Calculated properties

PBEsol run on YTiIrZn [F-43m] finished: ΔEf = -0.4 eV per atom
PBEsol run on VCr2W3Pt6 [C2/m, No. 12] finished: ΔEf = -0.2 eV per atom
SevenNet-0 (machine-learned potential) run on MgCdS2 [R-3m, No. 166] finished: ΔEf = -0.8 eV per atom
WC run on Sr3VO4 [P2/c, No. 13] (remark: doubtful: it includes the strain energy of another functional's geometry) finished: ΔEf = -2.4 eV per atom
r2SCAN+rVV10 run on Fr3TeS [P-6, No. 174] finished: ΔEf = -1.2 eV per atom
r²SCAN run on Cs2Na3LiAs2 [Pm] finished: ΔEf = -0.5 eV per atom
r²SCAN run on ZrMoTiTe6 [R3, No. 146] (remark: doubtful: it includes the strain energy of another functional's geometry) finished: ΔEf = -0.7 eV per atom
LDA run on HfPt2Au [I4/mmm, No. 139] finished: ΔEf = -0.9 eV per atom
PBEsol run on Sc3In3AlN7 [R3m] finished: ΔEf = -0.9 eV per atom
PET-MAD-S 1.6 (machine-learned potential) run on WZn [P21/m] finished: ΔEf = 0.2 eV per atom
LDA run on TiCuCoAl [F-43m] finished: ΔEf = -0.5 eV per atom
HSE06 run on Rb3I2Cl [Cmcm, No. 63] finished: ΔEf = -1.8 eV per atom
HSE06 run on V3Zn [Cmmm, No. 65] finished: ΔEf = -0.1 eV per atom
PBEsol run on RbYO2 [P63/mmc, No. 194] finished: ΔEf = -2.8 eV per atom
r²SCAN run on CdAl2Se4 [I-42m, No. 121] finished: ΔEf = -1.0 eV per atom
r2SCAN+D3(BJ) run on TiRh4Zn2Mg [P4/mmm, No. 123] finished: ΔEf = -0.7 eV per atom
HSE06 run on Ba4Sn3GeO12 [P1, No. 1] finished: ΔEf = -2.2 eV per atom
optB88-vdW run on InS [R-3m, No. 166] finished: ΔEf = -0.6 eV per atom [experiment: InS (Pnnm): formation enthalpy = -138 kJ/mol]
rev-vdW-DF2 run on IrSbS [Pca21, No. 29] (remark: doubtful: it includes the strain energy of another functional's geometry) finished: ΔEf = -0.4 eV per atom
WC run on Zr2TaNb5S12 [P1, No. 1] (remark: doubtful: it includes the strain energy of another functional's geometry) finished: ΔEf = -1.2 eV per atom
PBEsol run on Cr2MoFe [R-3m, No. 166] finished: ΔEf = 0.1 eV per atom
PET-OMAD-S (machine-learned potential) run on Li3Lu2ScPt3Si3 [Imm2, No. 44] finished: ΔEf = -0.9 eV per atom
HSE06 run on PbHgSn2Se4 [Pmmm, No. 47] (remark: doubtful: it includes the strain energy of another functional's geometry) finished: ΔEf = -0.4 eV per atom
r2SCAN+SOC run on BeZn2PbTe4 [P-42m, No. 111] finished: ΔEf = -0.3 eV per atom